Simulation summary

With hybrid DFT (HSE06), we obtain for Ag2CdSnSeS3 in Pm a ΔE_f of -0.39 eV atom⁻¹.

With DFT-PBEsol, we obtain for tetragonal K2Ca2BiAs in P4mm (under biaxial strain of -0.75% in the (001) plane) a strain energy of 0.432 meV/atom and an average in-plane stress (tensile positive) of -0.257 GPa.

With DFT (LDA), we obtain for orthorhombic SrMgAgAl2 in Imm2 (fixed SrMgInAl2 cell) a DOS within ~0.2 eV of E_F of 0.548 states/eV per atom.

Calculations on Cd4SSe3 in Pmn21 (at 6 GPa) with DFT (LDA) yield a calculated lowest direct bandgap of 0.675 eV.

With DFT-PBEsol, we obtain for rhombohedral Au in R-3m a (ρλ)_ab of 8.311 10⁻¹⁶ Ω m² and an out-of-plane (c-axis) ρλ product of 8.935 10⁻¹⁶ Ω m².

Calculations on trigonal Hf2NbC3 in P-3m1 (+1.6% strain along [0001], no Poisson relaxation) with AM05 yield a DOS within ~0.2 eV of E_F of 0.273 states/eV per atom.

With DFT-PBEsol, we obtain for L10 TiIr a ΔE_f of -0.85 eV atom⁻¹.

Calculations on tetragonal VAu in P4/nmm with DFT (LDA) (remark: doubtful) yield a lowest ω_opt(Γ) (< 0 if imaginary) of 88.86 cm^-1.